Simulation summary

| Compound | Symmetry | Case | Theory | Remark | Result | expt. |
|---|---|---|---|---|---|---|
| Ba3MoO6 | C2/m | - | r2SCAN50+SOC | - | calculated bandgap energy 6.4 eV | - |
| Ge₅C | P3m1, trigonal | - | GGA-PBEsol | - | average DOS within approximately ±0.2 eV of the Fermi level 0.102 states/eV per atom | - |
| cesium rubidium tin oxide (CsRbSn₂O₃) | R-3m, rhombohedral | -0.8% biaxial strain in the (10-10) plane | GGA-PBEsol | without LO-TO splitting | highest optical phonon frequency at Γ 676 cm^-1 | - |
| TiNbN | P4/nmm | - | PBEsol+DMFT | - | largest screened d-shell local moment in the paramagnetic phase 0.099 μB; largest instantaneous d-shell magnetic moment 1.734 μB; QP mass enhancement 1.137 | - |
| CsCl-type PdIn | - | +2.25% uniaxial strain along [111], other dimensions held | MACE-MPA-0 (machine-learned potential) | - | lowest zone-center optical phonon frequency (negative if imaginary) 112.7 cm^-1 | - |
| 3C-AlN | - | +1.12% shear strain between [110] and [001] | vdW-DF-cx | - | energy difference ΔE with respect to the unstrained lattice 0.739 meV atom⁻¹; shear stress 1.996 GPa | - |
| tantalum zirconium boride (TaZrB₄) | P6/mmm, hexagonal | - | r²SCAN | - | theoretical density 9.032 g/cm³; avg. NN distance rNN 2.033 Å; cell parameter a 3.127 Å; cell parameter along the c axis 6.849 Å; average of the 12 shortest interatomic distances from the Ta site 2.443 Å | - |
| Sc₂GeTe | R-3m, rhombohedral | - | r²SCAN | - | volume per atom 23 Å³/atom | - |
| Bi₂OSe₂ | Cmc2₁, orthorhombic | - | GGA-PBEsol | - | ΔHf -0.6 eV atom⁻¹ | - |
| intermetallic HfTi₂V₆Mn₃ | Immm, orthorhombic | - | GGA-PBEsol | - | average DOS within approximately ±0.4 eV of the Fermi level 1.031 states/eV per atom | - |
| intermetallic VRuCo₂ | P4/mmm, tetragonal | - | GGA-PBEsol | - | lowest zone-center optical phonon frequency (negative if imaginary) 177.2 cm^-1 | - |
| cesium rubidium lanthanum oxide (CsRbLa₂O₄) | P-6m2, hexagonal | +1.5% biaxial strain in the (0001) plane | SevenNet-0 (machine-learned potential) | - | volume per atom 21 Å³/atom | - |
| magnesium gallium selenide (Mg₂Ga₂Se₅) | P-3m1, trigonal | on the lattice of Mg2Al2Se5 | HSEsol | - | calculated bandgap energy 1.4 eV | - |
| KNa₂SbO₄ | I-42m, tetragonal | - | AFQMC | - | energy of cohesion 3.870 eV atom⁻¹ | - |
| magnesium antimonide (MgSb₂) | I4₁22, tetragonal | - | HSE12s | - | elastic modulus C33 62.86 GPa; elastic modulus C44 20.59 GPa; ω_max(Γ) of the simulation cell 246.9 cm^-1; polycrystalline Poisson's ratio ν (Hill average) 0.293 | - |
| barium calcium oxide (BaCaO₂) | P6₃/mmc, hexagonal | - | r²SCAN | - | theoretical density 5.136 g/cm³; avg. NN distance rNN 2.518 Å; cell parameter a 3.586 Å; cell parameter along the c axis 12.16 Å; average of the 6 shortest interatomic distances from the O site 2.573 Å | - |
| Ge₃P₄ | Fd-3m, cubic | - | r²SCAN | - | cell parameter a 10.26 Å; theoretical density 4.208 g/cm³; avg. NN distance rNN 2.406 Å; avg. distance from Ge to its 4 NNs 2.444 Å | - |
| zinc gallium oxide (Zn₃Ga₂O₆) | R3m, rhombohedral | - | DFT-LDA | - | calculated bandgap energy 1.0 eV | - |
| magnesium cadmium mercury selenide (MgCdHg₂Se₄) | I-42m, tetragonal | +0.8% uniaxial strain along [100] | r²SCAN | - | energy difference ΔE with respect to the unstrained lattice 0.138 meV atom⁻¹; uniaxial stress σ (positive in tension) 0.195 GPa | - |
| 2H-ZnSe | - | -1.5% biaxial strain in the (10-10) plane | r2SCAN+D4 | - | lowest zone-center optical phonon frequency (negative if imaginary) 51.04 cm^-1; mean high-frequency relative permittivity 6.278; zero-frequency electronic refractive index (directional average) 2.506 | unstrained ZnSe (F-43m): refractive index = 2.42 (infrared); unstrained ZnSe (zincblende, F-43m): electronic permittivity = 6.2 (300 K) |
| intermetallic HfTa₂W₃ | Amm2, orthorhombic | - | TPSS | doubtful: it includes the strain energy of another functional's geometry | ΔHf 0.0 eV atom⁻¹ | - |
| B₅NAs₄ | Imm2, orthorhombic | - | optB86b-vdW | - | hole effective mass (harmonic mean over directions) 0.242 m0 | - |
| BaSr₂TiSn₂O₉ | P3m1, trigonal | - | rigid-ion Morse (force field) | - | volume per atom 13 Å³/atom | - |
| intermetallic Sc₂CoIn | P4/mmm, tetragonal | -1.5% biaxial strain in the (100) plane, other dimensions held | PBEsol+DMFT | - | largest screened d-shell local moment in the paramagnetic phase 0.547 μB; largest instantaneous d-shell magnetic moment 1.509 μB; QP mass enhancement 1.692 | - |
| potassium copper telluride (KCuTe) | P-6m2, hexagonal | - | GGA-PBEsol | - | bulk modulus K 33 GPa | - |
| intermetallic MoRu₃Al₂ | P4/mmm, tetragonal | on the lattice of MoRu3Si2 | PET-OMAD-S (machine-learned potential) | - | lowest zone-center optical phonon frequency (negative if imaginary) 129.7 cm^-1 | - |
| InAsS₄ | I-4, tetragonal | - | HSE | - | calculated lowest direct bandgap 3.364 eV; hole effective mass (harmonic mean over directions) 0.946 m0 | - |
| W₄S₃Se₅ | P3m1, trigonal | +1.2% biaxial strain in the (0001) plane | GFN1-xTB (tight binding) | doubtful: it relaxed to a cell whose proportions differ from the given one's by over 8% | calculated lowest direct bandgap 0.549 eV | - |
| francium barium strontium fluoride (Fr₂BaSrF₆) | Fm-3m, cubic | - | HISS | - | volume per atom 24 Å³/atom | - |
| intermetallic IrCu₃ | Pmmm, orthorhombic | - | r²SCAN | - | electrical resistivity at 300 K 10 μΩ-cm | - |
| AlP | I4mm | - | GGA-PBEsol | - | bulk modulus K 87 GPa | AlP (F-43m): bulk modulus = 95 GPa |
| HfSn₄S₆Se₄ | P3m1, trigonal | - | PET-OMat-S+D3(BJ) (machine-learned potential) | - | ΔHf -0.7 eV atom⁻¹ | - |